First-principles data

We ran rev-vdW-DF2 on CH<sub>3</sub>C(O)<sub>2</sub>CHC(CH<sub>3</sub>)O* dissociation into CH<sub>3</sub>C(CH)O* and CH<sub>3</sub>C(O)O* on Pt(111) and found that its TS bond distance of the cleaving C–C bond is 1.95 angstrom, its imaginary frequency of the transition state (magnitude, rigid slab) is 440 cm^-1, its net adsorbate charge at the transition state from Bader analysis is -0.76 e and its ZPE correction to E<sub>a</sub>,fwd is -0.04 eV.
We ran rev-vdW-DF2 on scission of surface-bound CCO into surface-bound CO and a carbon adatom on the Al/Ru termination of RuAl(110) and found that its TS bond distance of the cleaving C–C bond is 1.78 angstrom, its imaginary frequency of the transition state (magnitude, rigid slab) is 396 cm^-1, its net adsorbate charge at the transition state from Bader analysis is -0.84 e and its ZPE correction to E<sub>a</sub>,fwd is -0.08 eV.
We ran rev-vdW-DF2 on the reaction cyclo[C(CH)CCCHCH]* → cyclo[CCCCHCH]* + CH* on Al-terminated D023-ZrAl3(110) and found that its TS bond distance of the cleaving C–C bond is 2.15 angstrom, its imaginary frequency of the transition state (magnitude, rigid slab) is 336 cm^-1, its net adsorbate charge at the transition state from Bader analysis is -4.19 e and its ZPE correction to E<sub>a</sub>,fwd is -0.08 eV.
When loss of a C atom from CHCCHCC* to the Ir(100) surface, leaving CHCCHC* + C* is calculated with rev-vdW-DF2, the TS bond distance of the cleaving C–C bond is 1.80 angstrom, the imaginary frequency of the transition state (magnitude, rigid slab) is 459 cm^-1, the net adsorbate charge at the transition state from Bader analysis is -1.01 e and the ZPE correction to E<sub>a</sub>,fwd is -0.09 eV.
We ran rev-vdW-DF2 on the reaction cyclo[CH(O)CHCHCHCHCH]* → CHCHCHCHCHCHO* on Rh(100) and found that its TS bond distance of the cleaving C–C bond is 1.97 angstrom, its imaginary frequency of the transition state (magnitude, rigid slab) is 373 cm^-1, its net adsorbate charge at the transition state from Bader analysis is -0.62 e and its ZPE correction to E<sub>a</sub>,fwd is -0.07 eV.